Task: estimate the r2SCAN result for yttrium scandium niobium oxide (YScNb2O8) (I-4).
Answer: formation energy per atom -3.39 eV atom⁻¹

Q: What does HSE06 give for ZrTiV10 (C2/m) (remark: doubtful: it includes the strain energy of another functional's geometry)?
A: The formation energy per atom is 0.12 eV atom⁻¹.

Task: estimate the HSE06 result for Ta4W4CuRu (Cmmm).
Answer: formation energy per atom -0.11 eV atom⁻¹

Task: estimate the PET-OMat-S (machine-learned potential) result for intermetallic Nb4W5 (P-3m1).
Answer: formation energy per atom -0.03 eV atom⁻¹

Task: estimate the BLYP result for ZnGaAsO (Pca2_1) (remark: doubtful: it includes the strain energy of another functional's geometry).
Answer: formation energy per atom -0.88 eV atom⁻¹

Q: What does r2SCAN give for magnesium mercury sulfide (MgHgS2) (Cm)?
A: The formation energy per atom is -0.92 eV atom⁻¹.

Q: What does BEEF-vdW give for intermetallic Ta2W3Ru4 (P-3m1)?
A: The formation energy per atom is 0.04 eV atom⁻¹.

Task: estimate the r²SCAN+D3(BJ) result for AgZnGa6 (P4/mmm) (remark: doubtful: it includes the strain energy of another functional's geometry).
Answer: formation energy per atom 0.13 eV atom⁻¹